Computed values

CRh₃Y (Pm3̄m), geometry optimized at the r²SCAN level by r2SCAN + Boltzmann transport with a constant mean free path (remark: not checked against measurements) → transverse ordinary magnetoresistance Δρ/ρ_0 (three-axis mean, B × mean free path = 100 T·nm) 0.98 %, transverse ordinary magnetoresistance Δρ/ρ_0 (three-axis mean, B × mean free path = 1000 T·nm) 54 %, orbital Δρ_∥/ρ_0 averaged over three axes at Bℓ = 100 T·nm 0.11 %, orbital Δρ_∥/ρ_0 averaged over three axes at Bℓ = 1000 T·nm 1.4 %
CH₃Cl(ads) on RuAl(100) with Al termination by optB88-vdW//rev-vdW-DF2 (remark: the same calculation in rev-vdW-DF2 missed its lab check on binding energies) → harmonic Gibbs free energy of adsorption at 10 Pa and 200 °C 0.63 eV, harmonic Gibbs free energy of adsorption at 10 Pa and 300 °C 0.83 eV, harmonic Gibbs free energy of adsorption at 10 Pa and 400 °C 1.03 eV
gaseous Pt(MeCp), name: (methylcyclopentadienyl)platinum by B2GP-PLYP-D3(BJ)//ωB97X-D3(BJ) (remark: not checked against measurements; includes a large, rough spin-orbit shift) → vertical photodetachment energy of the anion in its rearranged form 1.97 eV
amorphous mixed oxide of indium, gallium and zinc in the atomic proportions 2:1:2, O atom (bonded to 2 In and 2 Zn; 3.01 Å from the defect) at interstitial H (charge -1; as H on metal; nearest metals Zn at 1.6 Å, In at 2.0 Å, Zn at 2.8 Å, Zn at 3.5 Å and Zn at 3.6 Å) by r²SCAN (remark: not checked against measurements; a learned potential made the glass; usually not the lowest form at this charge; without the cell's charged background, about 0.2 eV higher per unit of positive charge; with the core hole its sign may differ) → initial-state O 1s core-level binding energy shift relative to the O average in the defect-free film -0.42 eV, change in the atom's initial-state O 1s binding energy on introducing the defect -0.15 eV
bulk InAs (F-43m) in which Be substitutes for 6.25% of the In (N_Be = 1.1×10²¹ cm⁻³), neutral dopants in a periodic supercell, lattice constants fixed at the undoped r2SCAN+rVV10 values, without SOC by TASK on r2SCAN geometries (remark: not checked against measurements) → E_VBM − E_F of the pure host at equal hole concentration with a homogeneous compensating background charge 0.290 eV
180° domain wall on (010) in polar orthorhombic (Pca21) Zr₀.₉₂₉Ti₀.₀₇₁O₂, tetragonal distortion pattern reversed across the wall, polar layers aligned, Pbca-like at the wall, single random configuration of 168 sites by PBEsol on r2SCAN+rVV10 geometries (remark: not checked against measurements) → DW energy -9 mJ/m², mean barrier for the wall to move one step, held flat (with oxygen crossing the cation plane) 188 mJ/m²
hydroxylated MgO(111) (13.1 bridging OH/nm²), surface O atom (bonded to H and 3 Mg, and to Hf of the adsorbate; donating an H bond to Cl; 0.2 Å above the adsorbate-free surface's top heavy atom; one of 3 alike) beside intact adsorbed HfCl4, 1.09 nm⁻² coverage by PBEsol ΔSCF on r2SCAN+rVV10 geometries (remark: its lab check passed, but had no case like this) → O 1s core ionization energy (relative to the vacuum level of the surface with no adsorbate, calibrated using one experimental peak) 534.34 eV, ΔE_B(O 1s) relative to the substrate line 1.98 eV
amorphous mixed oxide of indium, gallium and zinc in the atomic proportions 2:1:1, O atom (bonded to 1 Ga and 3 Zn; 2.86 Å from the defect) at an O vacancy holding one H (charge +1; as H on metal; the missing O was bonded to 2 Ga and 1 Zn; nearest metals Ga at 1.9 Å, Zn at 1.9 Å, Ga at 2.4 Å, Ga at 2.4 Å and Ga at 3.4 Å) by r²SCAN (remark: not checked against measurements; a learned potential made the glass; without the cell's charged background, about 0.2 eV higher per unit of positive charge; with the core hole its sign may differ) → initial-state O 1s core-level binding energy shift relative to the O average in the defect-free film 0.78 eV, change in the atom's initial-state O 1s binding energy on introducing the defect 0.24 eV
monoclinic zirconia (P2₁/c), (Cl(O) + Hᵢ) complex, charge 0, at a 3-fold site of O, C1 symmetry, local vibrational mode: the 2nd highest of 3 by RPBE at r2SCAN's lattice → harmonic wavenumber for a supercell of 72 lattice sites with single-k-point sampling 1137 cm⁻¹
a-InGaZnO₄ at a low density of 5.53 g/cm³, O atom (bonded to 2 In and 2 Ga at 1.83 to 2.46 Å), undefected host, quenched structure no. 2 by LAK on r2SCAN geometries (remark: such values missed their lab check; a learned potential made the glass) → NQCC C_Q for ¹⁷O 3.41 MHz
the gas-phase dissociative ionization e⁻ + RuH(PF3)4 → RuH(PF3)3 + PF3⁺ + 2 e⁻ by ωB97M-V//ωB97X-D3(BJ) (remark: not checked against measurements) → thermodynamic threshold energy at 0 K 13.14 eV
bare (0001) face of ruthenium, bis(ethylcyclopentadienyl)ruthenium adsorbed on a full inhibitor layer of 3-hexyne (bound by hexyne → C6H9* + ½ H2; 3.2 per nm²), less one molecule per cell,, in-plane cell area 1.57 nm², pressure of the gas 10 Pa by transition-state theory on rev-vdW-DF2//r2SCAN+rVV10 (remark: not checked against measurements; with estimated vibrations) → log10 of the equilibrium fractional coverage by the intact molecule at 250 °C, ignoring reactions -8.8